When an Ag-for-Co substitution in CoSi2 in Fm-3m is calculated with DFT (PBEsol) (remark: not checked against measurements), the E_f − E_f,min for Ag sites, Co-rich limit bounded by zero native defect formation energy is 0.00 eV, the E_f − E_f,min for Ag sites, Si-rich limit bounded by zero native defect formation energy is 0.00 eV and the E_f − E_f,min for Ag sites at mid-range chemical potentials is 0.00 eV. We ran PBEsol on r2SCAN geometries on an additional lithium atom in the amorphous SiO2 matrix (charge +1, mean over cells) (remark: the same calculation in r2SCAN missed its lab check; a learned potential made the glass) and found that its migration barrier over 10 Å from the lowest-energy site is 0.57 eV. When As on Si's site next to interstitial H in alpha-quartz SiO2 in P3221 (charge -1, spin 1/2, about C1 symmetry, nucleus: As with 3 O at 1.87 to 1.98 Å, part of the defect and with the most spin) is calculated with PBEsol on HSE06 geometries (remark: this charge is never the stable one), the ⁷⁵As nuclear quadrupole coupling constant is -249 MHz and the net unpaired spin inside the atomic Voronoi polyhedron is 0.645 electrons. When a C atom (in C2H6AlO3; bonded to 3 H and O) of the adsorbed product of the step O-AlMe2* + O3 → O-AlMe(OOOMe)* (earlier: AlMe3 monomer binds at O-H and loses Me as CH4) on hydroxylated α-Al2O3(0001) (15.3 bridging OH/nm²) (coverage 0.73 per nm²) is calculated with r2SCAN ΔSCF on r2SCAN+rVV10 geometries (remark: its lab check passed, but had no case like this; the product may have lower forms), the C 1s core-level binding energy (CLBE, from the surface's pre-adsorption vacuum level, aligned to one measured peak) is 290.73 eV. We ran PBEsol on r2SCAN geometries on Mo solute atom at an Ru lattice site, coherent TB on (10-11), in Ru in P63/mmc (remark: not checked against measurements) and found that its E_seg at the tighter in-plane site of the fault, negative for binding is 0.123 eV and its E_seg at the most stable site near the fault, negative for binding is -0.213 eV. When gaseous Rh(NH2)3 (name: triamidorhodium) is calculated with binary-encounter-Bethe (BEB) theory on Hartree-Fock orbitals with an ωB97M-V threshold (remark: not checked against measurements; Hartree-Fock's electronic state may differ from DFT's), the maximum total EI cross section is 14.0 Å² and the electron energy at the peak of the ionisation cross section is 78 eV. We ran r2SCAN ΔSCF on HSE06 geometries on the mean line of the regular O atoms inside the amorphous Hf0.5Zr0.5O2 in a stack of Hf0.5Zr0.5O2 on Si(001) with an interfacial SiO2 layer (remark: one small model of the interface; includes this model's interface dipole) and found that its O 1s core-electron binding-energy shift ΔEb against the interior average of the amorphous SiO2 on the top face of the channel is -1.52 eV. When XeF2 adsorbed on hydroxylated hexagonal La2O3(0001), with 10.0 OH per nm² (coverage 0.83 per nm², intact) is calculated with r2SCAN+rVV10 (remark: one of several forms of this termination; the surface is metastable, as it has a lower form; at best metastable, as a reacted form is lower in r2SCAN+rVV10), the surface preparation energy (distortion to the adsorption geometry) is 0.12 eV, the deformation energy of the adsorbate is 0.01 eV, the interaction energy of the deformed adsorbate and surface is -0.61 eV, the non-local van der Waals contribution to the adsorption energy is -0.20 eV, the ΔZPVE upon adsorption is 0.01 eV and the maximum harmonic frequency of the adsorbate is 512 cm^-1.